formula; space group; system; method; remark; result
AgGaHg2SSe3; Cm; -; PET-OMAD-S (machine-learned potential); -; "G_VRH 16.06 GPa; Hill-averaged Young's modulus 43.82 GPa; max. Γ phonon freq. (computed cell) 308.9 1/cm; alloy formation enthalpy from the I-42m parent compounds AgHg2GaSe4 and AgHg2GaS4 2.272 meV per atom; Poisson's ratio (Voigt–Reuss–Hill average) 0.365; isotropic aggregate VP 3.308 km/s"
As2SiZn; R3m; -; HSE12; -; volume per atom 21.9 A^3/atom
Ga4HfSc3Ta4; I4mm; -1.5% uniaxial strain along [100]; SevenNet-0 (machine-learned potential); without LO-TO splitting; highest optical phonon frequency at Γ 197 1/cm
SiTi; P4/mmm; on the lattice of TiAl; PET-OMAD-S (machine-learned potential); -; lowest zone-center optical phonon frequency (negative if imaginary) 176.8 1/cm
LiCuGa2Se3S; Cm; -; PET-OMat-S (machine-learned potential); -; "G_VRH 25.70 GPa; Hill-averaged Young's modulus 66.01 GPa; max. Γ phonon freq. (computed cell) 396.9 1/cm; alloy formation enthalpy from the I-42m parent compounds LiCuGa2Se4 and LiCuGa2S4 3.511 meV per atom; Poisson's ratio (Voigt–Reuss–Hill average) 0.284; isotropic aggregate VP 4.352 km/s"
ordered NbW0.5Mo0.5; F-43m; -; HSE; doubtful: it includes the strain energy of another functional's geometry; E_f -0.08 eV/atom
alpha-CrO4Sr2; I4/mmm; -; GGA-PBEsol; -; "density of electronic states g(E) within roughly 0.2 eV on either side of the Fermi level 0.384 states/eV per atom; spin polarization around the Fermi energy 90.25 %; maximum site-projected spin moment 1.588 μB"
CrNY2; R-3m; +3% biaxial strain in the (0001) plane, other dimensions held; r²SCAN; without LO-TO splitting; highest optical phonon frequency at Γ 325 1/cm